{"compound": "cubic Na3OCl", "space_group": "Pm-3m", "system": "neutral V_Na, 35-atom simulation cell", "method": "DFT (r2SCAN)", "average displacement of first-nearest-neighbor atoms away from the defect site [Å]": 0.045, "displacement d_max of the most displaced host atom [Å]": 0.456}
{"compound": "trigonal ScGaAlN3", "space_group": "P3m1", "system": "Cd_Ga (site 2 of 2), substitution level 1/6", "method": "DFT (PBE)", "lattice parameter a [Å]": 3.305, "c-axis length [Å]": 15.96, "average distance from the dopant site to its 4 nearest neighbors [Å]": 2.240, "atomic volume change ΔΩ/Ω0 [%]": 2.003}
{"compound": "trigonal SnSi2Ge3", "space_group": "P3m1", "method": "DFT (LDA)", "remark": "doubtful", "density of states within about 0.2 eV of the Fermi energy [states/eV per atom]": 0.042}
{"compound": "tetragonal ordered ZnSe0.8Te0.2", "space_group": "I-4m2", "system": "(1 0 0) surface plane, film thickness 4.1 Å", "method": "HSEsol", "calculated minimum direct band gap [eV]": 2.923}
{"compound": "Zr2GeSiO8", "space_group": "I-4", "system": "Ta substituting for Zr (site 2 of 2), 1 in 4", "method": "DFT (r2SCAN)", "M_tot per cell [Bohr magnetons]": 1, "largest atomic spin magnetic moment [Bohr magnetons]": 0.742}
{"compound": "trigonal ordered Si0.5Ge0.25Sn0.25", "space_group": "P3m1", "system": "(11-20) surface plane, H-passivated thin film, t = 8.1 Å", "method": "DFT (PBE)", "electron affinity χ [eV]": 3.32}
{"compound": "CuNi3", "space_group": "Pm-3m", "system": "(111) surface, 6.0 Å film", "method": "DFT (PBE)", "remark": "doubtful: it includes the strain energy of another functional's geometry", "E_surf [J m-2]": 1.74}
{"compound": "monoclinic NiCu4Al5", "space_group": "Cm", "system": "(0 1 0) surface plane, film thickness 6.1 Å", "method": "DFT (r2SCAN)", "workfunction [eV]": 4.77}